Compound  Symmetry  Functional  Result
rhombohedral Ba<sub>2</sub>NiPt<sub>6</sub>P  R-3m, no. 166  r²SCAN  nickel site moment 0.83 μ_B; platinum site moment 0.05 μ_B
hexagonal LaNi<sub>2</sub>Pd<sub>3</sub>  P6/mmm, no. 191  r²SCAN  lanthanum site moment -0.07 μ_B; nickel site moment 0.57 μ_B; palladium site moment 0.16 μ_B
hexagonal CrMnB<sub>4</sub>  P6/mmm, no. 191  r²SCAN  chromium site moment -2.17 μ_B; manganese site moment 2.88 μ_B
orthorhombic Fe<sub>2</sub>Rh<sub>2</sub>Pt<sub>5</sub>  Fmmm, no. 69  r²SCAN  iron site moment 3.47 μ_B; rhodium site moment 0.68 μ_B
monoclinic Na<sub>3</sub>CeTi<sub>2</sub>Se<sub>6</sub>  C2/m, no. 12  r²SCAN  cerium site moment 0.99 μ_B; titanium site moment 0.88 μ_B
monoclinic Cs<sub>2</sub>PaSnTe<sub>4</sub>  P2/m, no. 10  r²SCAN+rVV10  protactinium site moment 0.98 μ_B
Ti2V2Ga3  Cmmm  r²SCAN  vanadium site moment 0.10 μ_B
monoclinic FeBr<sub>2</sub>·4H<sub>2</sub>O  P2<sub>1</sub>/c, no. 14  r²SCAN+U+rVV10  iron site moment 3.47 μ_B
rhombohedral TlMoCl<sub>6</sub>  R-3m, no. 166  r²SCAN+U+rVV10  molybdenum site moment 0.79 μ_B
hexagonal Y<sub>6</sub>FeSn<sub>2</sub>  P-62m, no. 189  r²SCAN  iron site moment -2.93 μ_B; tin site moment -0.03 μ_B
rhombohedral MgZr<sub>3</sub>Co<sub>4</sub>  R-3m, no. 166  r²SCAN  magnesium site moment -0.07 μ_B
rhombohedral Sc<sub>4</sub>CoRh<sub>2</sub>Pd  R-3m, no. 166  r²SCAN  cobalt site moment 1.46 μ_B; rhodium site moment 0.22 μ_B; palladium site moment 0.11 μ_B
monoclinic Rb<sub>3</sub>Pu(PO<sub>4</sub>)<sub>2</sub>  C2/m, no. 12  r²SCAN  plutonium site moment 4.44 μ_B
monoclinic MnFe<sub>2</sub>Zn<sub>6</sub>  C2/m, no. 12  r²SCAN  manganese site moment 3.56 μ_B; iron site moment 2.70 μ_B
hexagonal Zr<sub>6</sub>MnSn<sub>2</sub>  P-62m, no. 189  r²SCAN  manganese site moment 2.91 μ_B
cubic Rb<sub>2</sub>LiPuCl<sub>6</sub>  Fm-3m, no. 225  r²SCAN+U  plutonium site moment 4.69 μ_B